DFT results

According to DFT-PBEsol, a nanosheet of titanium tin sulfide (TiSn2S6) (+0.75% equibiaxial in-plane strain) has an IP of 6.42 eV.